Calculated properties

Calculations on Sr2NbO4 in I4/mmm, No. 139 (+1% strain applied along the [110] axis) with PBEsol+DMFT yield a max. long-lived d moment (PM state) of 0.365 μ_B, a maximum instantaneous local moment of a d shell of 1.494 μ_B and a mass enhancement factor of 1.391.
Calculations on Zr2NbIn in P4/mmm, No. 123 with PBEsol+DMFT yield a max. long-lived d moment (PM state) of 0.170 μ_B, a maximum instantaneous local moment of a d shell of 1.742 μ_B and a mass enhancement factor of 1.064.
Calculations on PdNiAgIn2 in P3m1, No. 156 (P = 12 GPa) with PBEsol+DMFT yield a max. long-lived d moment (PM state) of 0.049 μ_B, a maximum instantaneous local moment of a d shell of 0.919 μ_B and a mass enhancement factor of 1.101.
With PBEsol+DMFT, we obtain for Mn6InGaC2 in Fm-3m, No. 225 (+1% strain applied along the [001] axis) a max. long-lived d moment (PM state) of 2.735 μ_B and a maximum instantaneous local moment of a d shell of 3.121 μ_B.
With PBEsol+DMFT, we obtain for η-manganese(II) nitride ((001) plane strained biaxially by +3%) a max. long-lived d moment (PM state) of 4.371 μ_B and a maximum instantaneous local moment of a d shell of 4.451 μ_B.
With PBEsol+DMFT, we obtain for LaCo2SiGe in I4mm, No. 107 a max. long-lived d moment (PM state) of 0.225 μ_B, a maximum instantaneous local moment of a d shell of 1.416 μ_B and a mass enhancement factor of 1.323.
With PBEsol+DMFT, we obtain for HfRu2In in P4/mmm, No. 123 a max. long-lived d moment (PM state) of 0.085 μ_B, a maximum instantaneous local moment of a d shell of 1.452 μ_B and a mass enhancement factor of 1.131.
With PBEsol+DMFT, we obtain for Nb3CN2 in Amm2, No. 38 a max. long-lived d moment (PM state) of 0.063 μ_B, a maximum instantaneous local moment of a d shell of 1.630 μ_B and a mass enhancement factor of 1.064.
Calculations on Fe2Pd3Zn in P4/mmm, No. 123 with PBEsol+DMFT yield a max. long-lived d moment (PM state) of 2.818 μ_B and a maximum instantaneous local moment of a d shell of 2.943 μ_B.
With PBEsol+DMFT, we obtain for gamma′-Co3Al a max. long-lived d moment (PM state) of 0.714 μ_B, a maximum instantaneous local moment of a d shell of 1.551 μ_B and a mass enhancement factor of 2.305.
Calculations on TaWV2S8 in Pmm2, No. 25 (+2.4% (010) biaxial strain, out-of-plane dimension fixed) with PBEsol+DMFT yield a max. long-lived d moment (PM state) of 0.920 μ_B, a maximum instantaneous local moment of a d shell of 1.959 μ_B and a mass enhancement factor of 1.654.
With PBEsol+DMFT, we obtain for Mn2GaB6 in R-3m, No. 166 a max. long-lived d moment (PM state) of 2.798 μ_B and a maximum instantaneous local moment of a d shell of 3.195 μ_B.
With PBEsol+DMFT, we obtain for tetragonal SrCuO2 (shear strain of +2.25% between the [110] and [001] directions) a max. long-lived d moment (PM state) of 0.168 μ_B, a maximum instantaneous local moment of a d shell of 0.750 μ_B and a mass enhancement factor of 1.604.
With PBEsol+DMFT, we obtain for FeCd2 in Cmcm, No. 63 a max. long-lived d moment (PM state) of 2.447 μ_B and a maximum instantaneous local moment of a d shell of 2.642 μ_B.
With PBEsol+DMFT, we obtain for HfRu2Ge in Fm-3m, No. 225 a max. long-lived d moment (PM state) of 0.000 μ_B and a maximum instantaneous local moment of a d shell of 1.433 μ_B.
Calculations on Ti2W in I4/mmm, No. 139 ((001) plane strained biaxially by -3%) with PBEsol+DMFT yield a max. long-lived d moment (PM state) of 0.211 μ_B, a maximum instantaneous local moment of a d shell of 1.632 μ_B and a mass enhancement factor of 1.158.